Simulation summary

SnSe, sheet, with the lattice vectors of GeSe by PW91 -> lowest optical phonon frequency at Γ (imaginary shown as negative) -48.32 cm^-1
SrMgSe2 [R-3m], +1.5% biaxial strain in the (0001) plane by PBEsol+D3 -> lowest optical phonon frequency at Γ (imaginary shown as negative) 119.1 cm^-1
ordered In$_{0.5}$Al$_{0.5}$Sb [R3m], under +6.75% shear between [1$\bar{1}$00] and [0001] by r2SCAN meta-GGA -> lowest optical phonon frequency at Γ (imaginary shown as negative) 41.53 cm^-1
V₄Pd₂AlBi [Cm] by PET-OMat-S (machine-learned potential) -> lowest optical phonon frequency at Γ (imaginary shown as negative) 78.09 cm^-1
TiReSi [P$\bar{6}$2m], +3% [0001] uniaxial strain, lateral dimensions fixed by GGA-PBE -> lowest optical phonon frequency at Γ (imaginary shown as negative) 137.7 cm^-1
ordered Na$_{0.25}$Li$_{1.75}$O [P$\bar{4}$3m] by GGA-PBE -> lowest optical phonon frequency at Γ (imaginary shown as negative) 127.6 cm^-1, ε$_{∞}$ (isotropic average) 2.946, n$_{avg}$ (long-wavelength limit, mean over directions) 1.716, refractive index difference n$_{e}$ − n$_{o}$ 0.000
Cs$_{3}$Cl$_{2}$Br [Immm] by GGA-PBEsol -> lowest optical phonon frequency at Γ (imaginary shown as negative) 40.03 cm^-1, ε$_{∞}$ (isotropic average) 2.554, n$_{avg}$ (long-wavelength limit, mean over directions) 1.598
Au$_{2}$CuAl [I$\bar{4}$m2] by GGA-PBEsol -> lowest optical phonon frequency at Γ (imaginary shown as negative) 83.72 cm^-1
CuGaC$_{2}$O$_{6}$ [R$\bar{3}$] by MACE-MPA-0 (machine-learned potential) -> lowest optical phonon frequency at Γ (imaginary shown as negative) 84.77 cm^-1
Ga2Al2AsSb3 [R3m], -2.25% uniaxial strain along [0001], other dimensions held by r2SCAN meta-GGA -> lowest optical phonon frequency at Γ (imaginary shown as negative) 39.29 cm^-1
GaBP$_{2}$ [P$\bar{4}$m2], with the lattice vectors of InBP$_{2}$ by PBEsol+D3(BJ) -> lowest optical phonon frequency at Γ (imaginary shown as negative) 171.1 cm^-1
TiO$_{2}$ [P4$_{2}$/nmc], with the lattice vectors of ZrO$_{2}$ by PET-OMat-S+D3(BJ) (machine-learned potential) -> lowest optical phonon frequency at Γ (imaginary shown as negative) -135.2 cm^-1
fluorite-type CoSi$_{2}$, -1.5% [110] uniaxial strain by DFT-LDA -> lowest optical phonon frequency at Γ (imaginary shown as negative) 339.4 cm^-1
InAl$_{2}$Sb$_{3}$ [P3m1], +1% [0001] uniaxial strain, lateral dimensions fixed by GGA-PBEsol -> lowest optical phonon frequency at Γ (imaginary shown as negative) 36.49 cm^-1
MoS$_{2}$, sheet by optB86b-vdW -> lowest optical phonon frequency at Γ (imaginary shown as negative) 279.4 cm^-1
AlGaAs2 [P-4m2], +0.8% biaxial strain in the (001) plane by GGA-PBEsol -> lowest optical phonon frequency at Γ (imaginary shown as negative) 58.78 cm^-1